DFT (PBEsol) predicts that a neutral indium-on-yttrium antisite defect in YCuIn$_5$ (#123) (28-atom supercell, elemental reference states) (remark: doubtful) has a defect formation energy of 2.46 eV.
r²SCAN+D3(BJ) gives In$_4$Sb$_4$SeS$_3$ (#8) a volume of 31.4 Å³ per atom.